Computed values

Task: estimate the HSE result for an O vacancy (charge +1; the missing O was bonded to 2 In and 2 Zn; nearest metals Zn at 1.9 Å, In at 2.0 Å, In at 2.5 Å, Zn at 3.0 Å and Ga at 3.4 Å) in amorphous In-Ga-Zn-O (In:Ga:Zn = 1:1:2) (remark: not checked against measurements; a learned potential made the glass).
Answer: energy relative to the mean of the two neighbouring charge states (positive if this form is never stable) 0.64 eV

Q: What does HSE06 ΔSCF on r2SCAN+rVV10 geometries give for a C atom (bonded to 3 H and Ga; C-Ga 1.98 Å) of intact adsorbed GaMe3 on AlN(10-10), with one NH2 on each top Al and one H on each top N (coverage 1.08 per nm²) (remark: not checked against measurements)?
A: The core-level C 1s binding-energy shift (relative to C bonded to 3 H and Ga in gaseous GaMe3) is -2.20 eV.

Task: estimate the HSE06 on r2SCAN geometries result for an O atom (neighbours Ga at 1.85 Å (which has 5 O), Ga at 1.89 Å (4 O), Ga at 1.90 Å (5 O); 2.39 Å from the defect) at an O vacancy (charge +2; the missing O was bonded to 4 Ga; nearest metals Ga at 2.0 Å, Ga at 2.1 Å, Ga at 2.5 Å, Ga at 2.7 Å and Ga at 3.1 Å) in Ga₂O₃ (amorphous) (remark: such values missed their lab check; a learned potential made the glass).
Answer: quadrupole coupling C_Q of ¹⁷O 5.88 MHz and field-gradient asymmetry η 0.10

Task: estimate the RPBE//rev-vdW-DF2 result for Hf(NH₂)F₃(ad) → Hf(HF)(NH)F₂(ad) on HfN(100) (Hf/N-terminated) (remark: this method puts whole depositions too far uphill).
Answer: reaction energy (each species adsorbed separately) 2.52 eV

Q: What does r²SCAN give for H on O's site in a stack of amorphous Al₂O₃ between Ru(0001) electrodes (8.1 Å from the electrode's outer plane at interface 1, in the amorphous Al2O3, at a site bonded to 3 Al, 10.5×10¹³ per cm²) (remark: one site in one model; includes another atom's leaving its site; includes a wider rearrangement of the stack; not checked against measurements)?
A: The formation energy at the electrode's Fermi level (against H2 molecules and O2 molecules) is 2.41 eV.

Task: estimate the r²SCAN result for tetragonal (P42/nmc) ZrO₂ co-doped with 6.25 at.% Mg and 6.25 at.% Mo (cation basis) (stress-free, one quasi-random Zr28Mg2Mo2O64 cell) (remark: the same calculation in r2SCAN+rVV10 missed its lab check; the tetragonal cell is distorted, and is tetragonal only on average; the cell is held, and may deform if free).
Answer: mean static permittivity (at fixed strain) 42.4, lowest principal static permittivity (at fixed strain) 21.8, middle principal static permittivity (at fixed strain) 46.1 and highest principal static permittivity (at fixed strain) 59.3

Q: What does r²SCAN give for Ge segregant at the Σ11 (113)[11̄0] STGB in fcc Cu (substituting on the most open Cu site, one solute atom per 0.85 nm²) (remark: this method missed its lab check)?
A: The segregation energy from a substitutional site in bulk Cu (negative if bound) is -0.14 eV.

Task: estimate the PBE0-D3(BJ)//ωB97X-D3(BJ) result for the reactant complex of the gas-phase abstraction Ga(C2H5)3 + Cl → Ga(CH3CH)(C2H5)2 + HCl (doublet) (remark: not checked against measurements).
Answer: enthalpy at 298 K relative to the separated reactants -215.3 kJ/mol

Task: estimate the HSE result for Ag on the Al site (AgAl) in Al₂AsSb in P4̄m2, No. 115 (an ordered alloy).
Answer: highest stable charge 0.00 e and lowest stable charge -2 e

Q: What does rev-vdW-DF2 give for the band of the bend of SiH bonded to three Si (6 modes per cell) at the reacting site after the step N-H* + HfCl4 → N-HfCl3* + HCl on silicon (100)-(2×1) surface with one NH₂ group and one hydrogen atom per dimer and the groups lined up on one side of the row (1.2 nm² cell) (remark: not checked against measurements; the product may have lower forms)?
A: The infrared intensity (per cell, field normal to the surface) is 4.4 km/mol.

Task: estimate the r2SCAN+rVV10 result for the band of the torsion of OH bonded to Si (mixed with the bend of MoH bonded to two N and O; the 2nd highest in wavenumber of 3 such; one mode per cell) at the reacting site after the step O-Mo(NMe2)3* → O-MoH(NMe2)2* + MeN=CH2 (earlier: Mo(NMe2)4 binds at O-H and loses NMe2 as HNMe2) on OH-terminated α-cristobalite SiO₂(101) with 4.9 single Si-OH groups per nm² (1.6 nm² cell) (remark: such values missed their lab check in r2SCAN+rVV10; the product may have lower forms).
Answer: harmonic wavenumber 550 cm-1 and harmonic wavenumber with D in place of H 399 cm-1

Q: What does r2SCAN on HSE06 geometries give for Tc on Ti's site in rutile TiO2 in P42/mnm (charge -1, spin 1, about D2h symmetry, nucleus: Ti with 6 O at 1.93 to 1.99 Å, 3.58 Å from the atom with the most spin, mean of 4 alike) (remark: hardly checked against measurements for such a metal; the orbital term is left out, and may be large; in a test radical the isotropic part was over 25% off the all-electron value)?
A: The axial ⁴⁷Ti hyperfine coupling b (A∥ = a + 2b) is -0.29 MHz.

Q: What does PBE0-D3(BJ)//ωB97X-D3(BJ) give for the product complex of the gas-phase silylation Ru(CH2CHCH2)2(cod) + Si2H6 → Ru(CH2CHCH2)(SiH3)(cod) + SiH3CH2CHCH2 (singlet; cod: 1,5-cyclooctadiene) (remark: not checked against measurements)?
A: The enthalpy at 298 K relative to the separated reactants is -36.4 kJ/mol.

Q: What does r²SCAN give for Os on Rh's site in Rh in Fm-3m (remark: not checked against measurements)?
A: The solution energy (against bulk Os) is 0.06 eV.

Task: estimate the HSE06 on r2SCAN geometries result for an O atom (bonded to 2 In and 1 Zn; to 2 In, 1 Ga and 1 Zn without the defect; 3.31 Å from the defect) at an O vacancy (charge 0; the missing O was bonded to 2 In, 1 Ga and 1 Zn; nearest metals Zn at 1.5 Å, Ga at 1.6 Å, In at 2.7 Å, In at 2.7 Å and Zn at 3.2 Å) in amorphous In-Ga-Zn oxide (In:Ga:Zn = 2:1:2) (remark: such values missed their lab check; a learned potential made the glass).
Answer: quadrupole coupling C_Q of ¹⁷O -3.71 MHz

Task: estimate the DD-PBE0 on HSE06 geometries result for an O–La defect pair (Oᵢ–La_Al) in corundum (aluminum oxide) (charge -1, spin 1/2, about C1 symmetry, nucleus: Al with 6 O at 1.82 to 2.18 Å, 1.85 Å from the atom with the most spin) (remark: this charge is never the stable one).
Answer: quadrupole coupling eQVzz/h of ²⁷Al 7.49 MHz and net spin on the atom (in its Voronoi cell) -0.007 electrons

Q: What does HSE give for Fe on the Li site (FeLi) in ferroelectric lithium tantalate?
A: The distance from the Fe atom to its nearest neighbour, O (charge +4) is 1.82 Å, the displacement of the Fe atom from the lattice site (charge +4) is 0.31 Å, the distance from the Fe atom to its nearest neighbour, O (charge +2) is 1.96 Å, the displacement of the Fe atom from the lattice site (charge +2) is 0.11 Å, the distance from the Fe atom to its nearest neighbour, O (charge +1) is 2.06 Å and the displacement of the Fe atom from the lattice site (charge +1) is 0.12 Å.

Q: What does r2SCAN ΔSCF on r2SCAN+rVV10 geometries give for an F atom (bonded to 3 W of the surface) of reacted MoF6 (split into F5Mo (on O and W) and F (on W)) on W(110) slab with a p(2×1) array of O adatoms in threefold-coordinated hollows (½ monolayer) (coverage 0.88 per nm²) (remark: not checked against measurements; other products may be lower)?
A: The core-level F 1s binding-energy shift (relative to F bonded to Mo in gaseous MoF6, after adding the adsorbate-free surface's work function) is -3.30 eV, the initial-state part of the F 1s shift (relative to F bonded to Mo in gaseous MoF6, after adding the adsorbate-free surface's work function) is -0.40 eV and the final-state (screening) part of the F 1s shift (relative to F bonded to Mo in gaseous MoF6, after adding the adsorbate-free surface's work function) is -2.90 eV.

Task: estimate the HSE result for N substituting for O near the a-HfO₂/a-InGaZn₄O₇ interface (0.7 Å into the amorphous HfO2 from interface 2, at a site bonded to 3 Hf) (remark: one site in one model; includes a wider rearrangement of the stack; not converged with the cell's size; this method missed its lab check).
Answer: effective correlation energy U (charge +1) 0.45 eV

Q: What does r²SCAN give for Sb on Ti's site in Ti2N in P42/mnm?
A: The magnetic moment of Sb is 0 μB, the relaxation volume is 7.2 Å³ and the shortest Sb-N distance is 2.22 Å.

Task: estimate the HSE result for C on O's site next to La on Hf's site in monoclinic HfO2 in P21/c (in its lowest form at each charge) (remark: the supercell may bias an open shell's anisotropy; not checked against measurements).
Answer: slope of the formation energy with tensile biaxial strain in the (001) plane (charge 0) -236 meV/% and slope of the formation energy with tensile strain under uniaxial stress along [100] (charge 0) -69 meV/%

Q: What does r2SCAN+rVV10 on rev-vdW-DF2 geometries give for an ordered monolayer of the phosphonic acid C11H25O4P (R-PO(OH)2 → RPO3H* + ½ H2, R = 11-hydroxyundecyl) on bare (111)-oriented nickel surface (3.21 molecules per nm², 1 per cell) (remark: not checked against measurements)?
A: The reaction energy per molecule (from the uncoated surface and the gas, negative if favourable) is -2.77 eV and the work function of the uncoated surface is 5.02 eV.

Q: What does rev-vdW-DF2 give for diffusion of hydrogen in bulk ruthenium (remark: the same calculation in r2SCAN missed its lab check)?
A: The activation energy including any defect formation is 0.50 eV.

Q: What does r²SCAN give for Y on Zr's site next to interstitial F in monoclinic ZrO2 in P21/c (charge -2) (remark: such values missed their lab check)?
A: The initial-state O 1s binding-energy shift from the perfect crystal (one atom 3.0 Å from the defect's centre, the highest in value of 3 sorts there) is -0.24 eV, the initial-state O 1s binding-energy shift from the perfect crystal (one atom 3.1 Å from the defect's centre) is -0.37 eV, the initial-state O 1s binding-energy shift from the perfect crystal (one atom 3.3 Å from the defect's centre) is -0.47 eV, the initial-state O 1s binding-energy shift from the perfect crystal (one atom 3.4 Å from the defect's centre) is -0.39 eV, the initial-state O 1s binding-energy shift from the perfect crystal (one atom 3.5 Å from the defect's centre) is -0.58 eV and the initial-state O 1s binding-energy shift from the perfect crystal (one atom 3.7 Å from the defect's centre) is -0.48 eV.